Calculated properties

When a C atom (in a molecule with no bond to the surface; bonded to 2 H and 2 C) of intact adsorbed EtCOOH on α-cristobalite SiO2 (101) with silanol number αOH = 4.9 nm⁻² (single silanols) (coverage 0.61 per nm²) is calculated with r2SCAN on r2SCAN+rVV10 geometries, the Bader charge on C in the ground state is 0.01 e, the q_Bader(C) with the core hole (hole charge included) is -1.10 e and the Bader electrons gained by the adsorbate upon core-hole creation (overestimates the charge transfer) is 0.07.